With r2SCAN+rVV10, we obtain for the (110) facet of NiCoGeSi [Pmm2, #25] (8.9 Å film) (remark: doubtful: the cells may differ in a second way, such as a distortion that only some of them made, so their differences needn't come from the stated change) a density of states N(E) averaged over approximately E_F ± 0.2 eV of 0.620 states/eV per atom.
With PBEsol, we obtain for mercury replacing aluminum (Hg_Al) in AlFeLa₂O₆ [R-3, #148] (1 in 4) a total spin magnetic moment of the cell of 13 μ_B and a largest single-site spin moment (m_max) of 3.256 μ_B.